Calculated properties

1. In2AlGaO6 (R3), at 9 GPa: DFT-PBEsol lattice parameter along the a axis 5.152 angstrom, c-axis length 13.25 angstrom, calculated density 6.906 g/cm³, mean nearest-neighbour distance 1.932 angstrom, shortest Al–neighbor distance in the first coordination shell 1.867 angstrom, maximum first-shell Al–neighbour separation r_max 1.950 angstrom
2. TiSiO4 (P2): DFT-PBE lattice parameter along the a axis 5.926 angstrom, unit-cell edge length b 5.412 angstrom, c-axis length 9.387 angstrom, calculated density 2.316 g/cm³, mean nearest-neighbour distance 1.683 angstrom, β angle of the conventional unit cell 90.17 °